Calculated properties

At the HSE06+D3(BJ) level, TaW3S4Se4 (Cm, no. 8) shows an E_form of -0.89 eV/atom.

At the rev-vdW-DF2 level, a neutral Ga vacancy defect (site 2 of 4) in Ga4N3As (Pm, no. 6) (32-atom cell, from the pure elements) (remark: doubtful: it includes the strain energy of another functional's geometry) shows an energy of formation of 2.00 eV.

At the PET-OMAD-S (machine-learned potential) level, Hf2MoIn (P4/mmm) shows a lowest zone-centre optic mode frequency (negative when imaginary) of 86.69 cm⁻¹.

At the DFT-r2SCAN level, Ni substituting for Cu (site 3 of 3) in Ti3Cu4Al (Pmm2, no. 25) (1 in 16) shows a lattice parameter a of 3.027 angstrom, a b lattice parameter of 6.186 angstrom, a c of 5.887 angstrom, an avg. dopant–NN distance (14 neighbors) of 2.760 angstrom and a relative change in mean atomic volume of -0.283 %.

At the DFT-PBEsol level, a neutral As-on-Sb antisite (site 1 of 2) in Al6P3AsSb2 (Pm) (24-atom cell, from the pure elements) shows an energy of formation of -0.70 eV.

According to DFT-PBEsol, Ga substituting for In in delafossite CuInO2 (R-3m, no. 166) (1 in 7) has a substitution energy of -0.64 eV.

According to OFR2, the (001) surface plane of MgNi4As2 (P42/mnm, no. 136) (9.1 Å film) has a work function of 4.60 eV.

At the PET-OMAD-S (machine-learned potential) level, a neutral Pt-on-Ir antisite in Mg3Ir2PtIn3 (P-62m) (27-atom cell, from the pure elements) shows an energy of formation of -0.79 eV.

At the v2-sregTM level, Mg15Bi (P-6m2, no. 187) shows a DOS within ~0.4 eV of EF of 0.437 states/eV per atom.

According to r²SCAN+SOC, Mg substituting for Ca in CaRu2P2 (I4/mmm, no. 139) (1 in 5) has a DOS within ~0.4 eV of EF of 0.296 states/eV per atom.

At the DFT-r2SCAN level, Ge substituting for As (3-fold site) in MoNiAs (P-62m, no. 189) (1 in 9) shows a lattice parameter a of 5.971 angstrom, a c of 3.893 angstrom, an avg. dopant–NN distance (3 neighbors) of 2.310 angstrom and a relative change in mean atomic volume of -0.012 %.

At the DFT-HSE06 level, neutral antisite Rh on the Bi sublattice in La5Rh2Bi (Fmmm, no. 69) (32-atom cell, from the pure elements) (remark: doubtful: it includes the strain energy of another functional's geometry) shows an energy of formation of 1.27 eV.